Computed values

Formula & Functional & d$_{min}$ (film–substrate) [angstrom] & Interfacial dipole energy [eV] \\
\hline
I4/mcm Cr5B3(112) on C2/c YNbO4(22-1) & r2SCAN+rVV10 & 1.91 & 0.68 \\
I$\bar{4}$ trinickel phosphide (100) on a P4$_{2}$/mnm germanium dioxide (100) substrate & r2SCAN+rVV10 & 1.89 & -1.00 \\
P4/mmm MnPd(110) on a R$\bar{3}$m gallium germanium telluride (0001) substrate & r2SCAN+rVV10 & 2.70 & 0.13 \\
P$\bar{3}$m1 platinum diselenide (0001) on a P6$_{3}$/mmc lanthanum fluoride selenide (0001) substrate & r2SCAN+rVV10 & 2.82 & 0.59 \\
Pm$\bar{3}$m YMg(100) on a R$\bar{3}$ bismuth triiodide (0001) substrate & r2SCAN+rVV10 & 2.86 & -0.73 \\
I$\bar{4}$ Zr$_{3}$Te(110) on a F$\bar{4}$3m gallium nitride (110) substrate & r2SCAN+rVV10 & 1.97 & -0.66 \\
P4$_{2}$/mnm molybdenum dioxide (101) on a F$\bar{4}$3m gallium phosphide (110) substrate & r2SCAN+rVV10 & 1.67 & -1.01 \\
P6$_{2}$22 niobium disilicide (0001) on a Fm$\bar{3}$m cesium tellurium chloride (111) substrate & r2SCAN+rVV10 & 2.39 & -0.16 \\
Pm$\bar{3}$m ScPt$_{3}$(100) on a P4$_{2}$/nmc hafnium oxide (001) substrate & r2SCAN+rVV10 & 2.02 & 0.68 \\
Fm$\bar{3}$m tantalum carbide (100) on a P6$_{3}$/mmc molybdenum ditelluride (0001) substrate & r2SCAN+rVV10 & 3.07 & -0.57 \\
Pm$\bar{3}$m Ba$_{3}$SnO(110) on a R3m barium titanate (11$\bar{2}$0) substrate & r2SCAN+rVV10 & 2.61 & -1.73 \\
P$\bar{6}$m2 tungsten carbide (10$\bar{1}$0) on a P2$_{1}$/c hafnium oxide (11$\bar{1}$) substrate & r2SCAN+rVV10 & 1.40 & 0.16 \\
I4/mmm VNi$_{3}$(101) on a Fd$\bar{3}$m lanthanum hafnate (110) substrate & r2SCAN+rVV10 & 1.83 & 1.27 \\
Pnma platinum silicide (011) on a P6$_{3}$mc indium nitride (10$\bar{1}$0) substrate & r2SCAN+rVV10 & 1.74 & 0.60 \\
Pm$\bar{3}$m lanthanum tristannide (110) on a F$\bar{4}$3m aluminum arsenide (110) substrate & r2SCAN+rVV10 & 2.72 & -0.58 \\
Fm$\bar{3}$m tantalum nitride (100) on a P6$_{3}$/mmc molybdenum disulfide (0001) substrate & r2SCAN+rVV10 & 2.66 & -1.61 \\
C2/m tantalum diantimonide (20$\bar{1}$) on a Fm$\bar{3}$m strontium selenide (100) substrate & r2SCAN+rVV10 & 3.28 & 0.95 \\
P4/nmm TaMoN(001) on a Pbcn MgTe$_{2}$O$_{5}$(110) substrate & r2SCAN+rVV10 & 1.88 & -1.74 \\
Fm$\bar{3}$m zirconium carbide (100) on a P6/mmm lithium nitride (10$\bar{1}$0) substrate & r2SCAN+rVV10 & 2.01 & 2.36 \\
Fm$\bar{3}$m lanthanum antimonide (100) on a P2$_{1}$/c hafnium oxide (11$\bar{1}$) substrate & r2SCAN+rVV10 & 2.32 & -0.01 \\
P6/mmm FeSn(0001) on Pnma SrCaSn(100) & r2SCAN+rVV10 & 3.03 & 2.46 \\
P6$_{3}$/mmc zirconium(0001) on a Pbcn magnesium niobate (100) substrate & r2SCAN+rVV10 & 1.96 & 1.90 \\
Fm$\bar{3}$m copper(110) on an I$\bar{4}$2d CuBSe$_{2}$(110) substrate & r2SCAN+rVV10 & 2.09 & -0.13 \\
Fm$\bar{3}$m neodymium monosulfide (100) on a F$\bar{4}$3m ScPtSb(100) substrate & r2SCAN+rVV10 & 2.32 & -1.65 \\